Calculated properties

compound & space group & functional & remark & result & experiment \\
\hline
ordered HgSn$_{0.5}$Si$_{0.5}$P$_{2}$ & I$\bar{4}$ & r2SCAN meta-GGA & - & volume 23 A^3/atom & - \\
InCr(BO3)2 & R-3 & r²SCAN+U+rVV10 & the magnetic order is undecided & net magnetic moment μ 0.3 μ_B/atom & - \\
Ba$_{2}$GeTe$_{2}$Se$_{2}$ & P2$_{1}$/m & r²SCAN+rVV10 & - & incompressibility 30 GPa & - \\
CaIrSn2 & Cmcm & the bands' velocities (r²SCAN, with PBEsol's spin-orbit correction) & - & unscreened free-carrier plasma energy (r2SCAN meta-GGA, any SOC correction included) 3.72 eV & - \\
Zr2TiRh3 & Immm & r2SCAN meta-GGA & - & modulus of elasticity in shear 64 GPa; E 171 GPa & - \\
Cs$_{2}$Zn$_{3}$S$_{4}$ & Ibam & DD-r²SCANH with spin-orbit coupling & - & calculated energy gap 4.9 eV & - \\
Pb$_{2}$ZrS$_{4}$ & Pbam & r²SCAN+rVV10 & - & ΔH$_{f}$ -1.1 eV per atom & - \\
BaTh2S5 & P21/c & r²SCAN+rVV10 & - & volume 25 A^3/atom & - \\
Cu$_{2}$Mg$_{3}$O$_{2}$(AsO$_{4}$)$_{2}$ & P$\bar{1}$ & r²SCAN+U & - & ΔH$_{f}$ -1.9 eV per atom & - \\
tetradymite-type Bi2Te2Se & R-3m & Boltzmann equation in r²SCAN+rVV10 & - & relative coherence contribution to the lattice thermal conductivity at 300 K (BTE, r2SCAN) 5.76 %; max/min LTC anisotropy at 300 K (DFT-r2SCAN + BTE) 3.39; r2SCAN BTE phonon thermal conductivity κ$_{ph}$ in the direction of poorest heat conduction at 300 K 0.72 W/m-K; mean phonon Γ/ω at 300 K (r2SCAN BTE) 3.09 %; direction-averaged lattice contribution to the thermal conductivity at 300 K from Boltzmann transport theory at the r2SCAN level 1.87 W/m-K & thermal conductivity = 0.013 W/(cm K) (300 K, lattice part, n-type) \\
NbGeAs & P4/nmm & r2SCAN meta-GGA & - & volume 17 A^3/atom & - \\
ZnPtO$_{3}$ & R$\bar{3}$ & r²SCAN's bands fitted to HSE06's (with spin-orbit coupling) & - & bandgap of the input band structure (HSE06 with SOC) 3.35 eV & - \\
BaZnOTe & P6$_{3}$mc & evGW0 & - & calculated energy gap 3.6 eV & - \\
CdBeS$_{2}$ & Pna2$_{1}$ & full matrix elements in PBEsol, on HSE06's bands & - & electron mobility calculated with full electron–phonon matrix elements 210 cm² V⁻¹ s⁻¹ & - \\
Sc$_{2}$RuZn$_{3}$ & P6$_{3}$/mmc & r2SCAN meta-GGA & - & modulus of elasticity in shear 41 GPa; E 111 GPa & - \\
AlSe (aluminum monoselenide) & P6$_{3}$/mmc & r2SCAN meta-GGA & - & volume 26 A^3/atom & - \\
L12 TiPd3 & Pm-3m & phonons alone in r²SCAN, at 300 K & - & conduction-electron mean free path at 300 K calculated with r2SCAN plus any correction for spin-orbit interaction 38.5 nm; resistivity due to phonon scattering at 300 K, calculated with the r2SCAN functional and any correction for spin-orbit interaction 12.84 μΩ·cm & - \\
BaSn$_{2}$O$_{5}$(201) slab & Pbam & r2SCAN meta-GGA & - & ionization potential (IP) 5.9 eV & - \\
zeta-phase Ta$_{4}$C$_{3}$ & - & r2SCAN meta-GGA & - & electron-phonon resistivity at 300 K 22 μΩ·cm & TaC0.75 (alloy, γ, Fm-3m): resistivity = 110.8 μΩ cm \\
CaMg(AsO$_{4}$)F & C2/c & r2SCAN meta-GGA & - & mass density 3.80 g/cm³; energy relative to the most stable decomposition products -30 meV/atom; cohesive energy 5.09 eV per atom & density = 3.7 g/cm³ (tilasite) \\
NaBaB$_{12}$ & Fm$\bar{3}$m & r2SCAN meta-GGA & - & volume 11 A^3/atom & - \\
Sn5Se7 & P21/m & HSE06 hybrid DFT & - & calculated E$_{g}$^dir 0.78 eV & - \\
Ni$_{7}$ZnAs$_{2}$ & I4/mmm & r2SCAN meta-GGA & - & second-largest principal plasma energy ħω_p as a fraction of the largest 0.83; α$_{sol}$ (flat surface) 36 %; visible light transmission (VLT) at 10 nm film thickness 27 %; plasmonic figure of merit −ε′/ε″ at 350 nm 0.23; power reflection coefficient at 350 nm 47 %; ΔR between polarizations at 350 nm 0 points & - \\
fluorite-type PtSn2 & Fm-3m & r2SCAN meta-GGA & - & net magnetic moment μ 0.0 μ_B/atom & - \\